1. Bi2Te2Se(0001) [R-3m] on Hf2N2S(0001) [P-3m1]: r²SCAN+rVV10 with HSE06 band edges valence-band edge of Bi2Te2Se above that of Hf2N2S 0.600 eV, conduction-band edge of Bi2Te2Se above that of Hf2N2S -0.854 eV
2. SnTe(111) [Fm-3m] on Ga2O3(0001) [R-3c]: r²SCAN+rVV10 with HSE06 band edges valence-band edge of SnTe above that of Ga2O3 4.26 eV, conduction-band edge of SnTe above that of Ga2O3 -0.121 eV
3. BeO(11-20) [P6_3mc] on BiOI(001) [P4/nmm]: r²SCAN+rVV10 with HSE06 band edges valence-band edge of BeO above that of BiOI -1.55 eV, conduction-band edge of BeO above that of BiOI 6.03 eV
4. P63/mmc CuAlO2(10-10) on Pm-3m BaSnO3(100): r²SCAN+rVV10 with HSE06 band edges valence-band edge of CuAlO2 above that of BaSnO3 2.18 eV, conduction-band edge of CuAlO2 above that of BaSnO3 3.10 eV
5. Ag2O3(010) [Fdd2] on AlP(100) [F-43m]: r²SCAN+rVV10 with HSE06 band edges valence-band edge of Ag2O3 above that of AlP -0.811 eV, conduction-band edge of Ag2O3 above that of AlP -1.38 eV
6. P42/nmc Zn3P2(001) on I4mm Pb2ZrTiO6(110) [perovskite (100)]: r²SCAN+rVV10 with HSE06 band edges valence-band edge of Zn3P2 above that of Pb2ZrTiO6 3.01 eV
7. BaMg2P2(10-11) [P-3m1] on PbS(100) [Fm-3m]: r²SCAN+rVV10 with HSE06 band edges valence-band edge of BaMg2P2 above that of PbS -0.366 eV, conduction-band edge of BaMg2P2 above that of PbS 0.947 eV
8. Ag2ZnSnS4(001) [I-42m] on CaMoO4(001) [I4_1/a]: r²SCAN+rVV10 with HSE06 band edges valence-band edge of Ag2ZnSnS4 above that of CaMoO4 3.54 eV, conduction-band edge of Ag2ZnSnS4 above that of CaMoO4 0.0466 eV
9. Na2PtO2(010) [Immm] on ZrS2(0001) [P-3m1]: r²SCAN+rVV10 with HSE06 band edges valence-band edge of Na2PtO2 above that of ZrS2 0.622 eV, conduction-band edge of Na2PtO2 above that of ZrS2 2.14 eV
10. ZnSe2(100) [Pa-3] on KHgF3(100) [Pm-3m]: r²SCAN+rVV10 with HSE06 band edges valence-band edge of ZnSe2 above that of KHgF3 1.77 eV, conduction-band edge of ZnSe2 above that of KHgF3 1.26 eV
11. F-43m CdTe(110) on R-3m NaInS2(10-14): r²SCAN+rVV10 with HSE06 band edges valence-band edge of CdTe above that of NaInS2 0.841 eV, conduction-band edge of CdTe above that of NaInS2 -0.671 eV
12. BaSiO3(001) [P2_12_12_1] on TeO2(100) [P4_12_12]: r²SCAN+rVV10 with HSE06 band edges valence-band edge of BaSiO3 above that of TeO2 -0.478 eV, conduction-band edge of BaSiO3 above that of TeO2 1.86 eV
13. Ba2ZnSb2(010) [Ibam] on BiVO4(010) [C2/c]: r²SCAN+rVV10 with HSE06 band edges valence-band edge of Ba2ZnSb2 above that of BiVO4 2.69 eV, conduction-band edge of Ba2ZnSb2 above that of BiVO4 0.167 eV
14. SrHfO3(010) [Pnma] on CaS(100) [Fm-3m]: r²SCAN+rVV10 with HSE06 band edges valence-band edge of SrHfO3 above that of CaS -1.89 eV, conduction-band edge of SrHfO3 above that of CaS 0.456 eV
15. RbLuO2(10-14) [R-3m] on Cu2O(110) [Pn-3m], coincidence cell 2: r²SCAN+rVV10 with HSE06 band edges valence-band edge of RbLuO2 above that of Cu2O -1.49 eV, conduction-band edge of RbLuO2 above that of Cu2O 1.73 eV
16. Ca3SnO(100) [Pm-3m] on MgTa2O6(100) [P4_2/mnm]: r²SCAN+rVV10 with HSE06 band edges valence-band edge of Ca3SnO above that of MgTa2O6 4.84 eV, conduction-band edge of Ca3SnO above that of MgTa2O6 0.635 eV
17. LiZnP(110) [F-43m] on PoO2(110) [Fm-3m]: r²SCAN+rVV10 with HSE06 band edges valence-band edge of LiZnP above that of PoO2 2.07 eV
18. Xe(111) [Fm-3m] on Ge2Sb2Te5(0001) [P-3m1]: r²SCAN+rVV10 with HSE06 band edges valence-band edge of Xe above that of Ge2Sb2Te5 -3.41 eV, conduction-band edge of Xe above that of Ge2Sb2Te5 3.23 eV
19. MgF2(100) [P4_2/mnm] on CdZnTe2(112) [P-4m2] [zincblende (110)], coincidence cell 3: r²SCAN+rVV10 with HSE06 band edges valence-band edge of MgF2 above that of CdZnTe2 -5.67 eV, conduction-band edge of MgF2 above that of CdZnTe2 2.44 eV
20. P21/m TiS3(001) on Pn-3m Cu2O(110): r²SCAN+rVV10 with HSE06 band edges valence-band edge of TiS3 above that of Cu2O -0.0222 eV, conduction-band edge of TiS3 above that of Cu2O -0.888 eV
21. R-3m RbYS2(0001) on P21/m Zn3Mo2O9(001): r²SCAN+rVV10 with HSE06 band edges valence-band edge of RbYS2 above that of Zn3Mo2O9 3.59 eV, conduction-band edge of RbYS2 above that of Zn3Mo2O9 2.41 eV
22. ScN(100) [Fm-3m] on GaP(110) [F-43m]: r²SCAN+rVV10 with HSE06 band edges valence-band edge of ScN above that of GaP 0.121 eV, conduction-band edge of ScN above that of GaP -1.17 eV
23. HfSe3(001) [P2_1/m] on Sn2S3(101) [Pnma]: r²SCAN+rVV10 with HSE06 band edges valence-band edge of HfSe3 above that of Sn2S3 -0.676 eV, conduction-band edge of HfSe3 above that of Sn2S3 -1.07 eV
24. HgCdTe2(001) [P-4m2] [zincblende (100)] on Ca4As2O(001) [I4/mmm]: r²SCAN+rVV10 with HSE06 band edges valence-band edge of HgCdTe2 above that of Ca4As2O 0.219 eV, conduction-band edge of HgCdTe2 above that of Ca4As2O -1.21 eV